crystal; symmetry; functional; result
NaLiPbSe2; C2/m; r2SCAN+rVV10; "electron mass (along b) 0.20 m_e; electron mass (at 4° from the normal to the ab plane) 0.23 m_e; electron mass (at 4° from a) 0.59 m_e"
K2RaAm2O7; I4/mmm; r2SCAN; electron mass (in the ab plane) 2.6 m_e
C8H6BCl2N; P-1; r2SCAN+rVV10; "electron mass (at 5° from a) 6.0 m_e; electron mass (at 5° from b) 8.5 m_e; electron mass (at 3° from the normal to the ab plane) 33 m_e"
CaAgF4; I41/a; r2SCAN; electron mass (in the ab plane) 20 m_e
KMoP2O7; P21/c; r2SCAN+U; "electron mass (along b) 21 m_e; electron mass (at 3° from the normal to the bc plane) 21 m_e; electron mass (at 3° from c) 39 m_e"
Cs2SiSeS2; C2/m; r2SCAN+rVV10; "electron mass (at 20° from [101]) 0.79 m_e; electron mass (along b) 2.2 m_e; electron mass (at 2° from [10−1]) 2.5 m_e"
GeSb4S7; P-3m1; r2SCAN+rVV10; "electron mass (in the ab plane) 0.19 m_e; electron mass (along c) 7.3 m_e"
Sc2S3; R-3m; r2SCAN+rVV10; "electron mass (in the ab plane) 0.76 m_e; electron mass (along c) 1.2 m_e"
RbZn(SO4)Cl; P2_1/c; r2SCAN; "electron mass (at 7° from [10−1]) 0.49 m_e; electron mass (along b) 0.51 m_e; electron mass (along [101]) 0.59 m_e"
Bi2MoO6; Pbca; r2SCAN; "electron mass (along a) 0.22 m_e; electron mass (along c) 0.29 m_e"
CsBiHg2S4; I222; r2SCAN+rVV10; "electron mass (along a) 0.30 m_e; electron mass (along b) 0.54 m_e; electron mass (along c) 1.5 m_e"
Na2AlCrO4; P2/m; r2SCAN+U; "electron mass (along b) 1.4 m_e; electron mass (at 2° from a) 1.9 m_e; electron mass (at 2° from the normal to the ab plane) 6.1 m_e"
AlTeBr; P2_1/c; r2SCAN+rVV10; "electron mass (along b) 0.74 m_e; electron mass (at 9° from the normal to the ab plane) 0.98 m_e; electron mass (at 9° from a) 2.5 m_e"
Cs3PaU2O9; P-3m1; r2SCAN; "electron mass (in the ab plane) 4.4 m_e; electron mass (along c) 5.8 m_e"
NaPbCuO4; Imma; r2SCAN; "electron mass (along a) 1.4 m_e; electron mass (along b) 13 m_e; electron mass (along c) 23 m_e"
Rb2K2OI2; I4/mmm; r2SCAN+rVV10; "electron mass (in the ab plane) 0.35 m_e; electron mass (along c) 0.38 m_e"